DFT results

When orthorhombic AgScSe2 [No. 19] is calculated with AMSET without the carriers' screening of phonons (r2SCAN's bands fitted to HSE06's, with spin-orbit coupling), the hole mobility at 600 K (AMSET) is 14 cm2/V·s, the maximum p-type power factor at 600 K from AMSET is 4.3 μW/(cm K²), the Seebeck coefficient calculated with AMSET at 600 K and a hole concentration of 10¹⁹ cm⁻³ is 324 μV/K, the figure of merit zT at 600 K and optimal hole doping, using an assumed value of κl is 0.21, the μh (AMSET, 600 K, second-best axis) is 12 cm2/V·s and the polar optical phonon scattering rate of holes in the pure crystal at 600 K is 188.6 per ps.